Calculations on Rb2GeIr3O12 (R-3m) with DFT-r2SCAN yield a magnetic moment of 0.00 μB/atom.
Calculations on Zr2FeZn (Fm-3m) with DFT-PBEsol yield a magnetic moment of 0.11 μB/atom.
With r2SCAN+rVV10, we obtain for MgAl2Se4 (Pm) a magnetic moment of 0.00 μB/atom.
Calculations on BeGaSiP3 (P2221) with r2SCAN+rVV10 yield a magnetic moment of 0.00 μB/atom.